Calculated properties

Within PBEsol+U+D3, Ag1 Li1 O4 S1 (I-4) (remark: doubtful) is found to have a hole mass (harmonic mean over directions) of 7.045 m_e.
In1 Na1 Te2 (C2) was studied in DFT (LDA), where its hole mass (harmonic mean over directions) equals 0.280 m_e.
Within DFT (r2SCAN), Au1 Cu1 I4 Rb1 Tl1 (C2) is found to have a hole mass (harmonic mean over directions) of 2.289 m_e and a highest zone-centre vibration of the computed cell of 241.6 cm⁻¹.
Within DFT (PBEsol), B1 Ca1 K1 N2 (I-4m2) is found to have a hole mass (harmonic mean over directions) of 3.230 m_e.